First-principles data

Formula	Theory	Result
Al/Ge co-doped 4H-SiC (N_Al = 10^19.95 cm⁻³, N_Ge = 10^19.8 cm⁻³, T_growth = 2200 °C, anion share = 0.9)	VASP (PBEsol)	decimal logarithm of the hole number density per cubic centimetre 19.32; dopant supersaturation -0.443 eV
GaP doped to 10^18.2 cm⁻³ with beryllium and grown at 750 °C with the anion chemical potential a fraction 0.4 of the way from the anion-poor to the anion-rich limit	HSE (33% exact exchange) defect energies in mass action	decimal logarithm of the hole number density per cubic centimetre 18.10; dopant supersaturation -0.231 eV
solid solution of 20 mol% ZnTe in CdTe, As-doped at a level of 10^17.6 cm⁻³, after growth at 520 °C with anion share 0.2	HSE (33% exchange) defect energies with mass action	decimal logarithm of the hole number density per cubic centimetre 17.39; log₁₀ of the concentration of compensating charges in cm⁻³ 16.2; dopant supersaturation -0.109 eV
GaAs doped to 10^19.2 cm⁻³ with zinc and grown at 800 °C with the anion chemical potential a fraction 0.94 of the way from the anion-poor to the anion-rich limit	VASP (PBEsol with hybrid band edges)	decimal logarithm of the hole number density per cubic centimetre 19.17; common logarithm of the solubility per cubic centimeter 20.03; dopant supersaturation -0.357 eV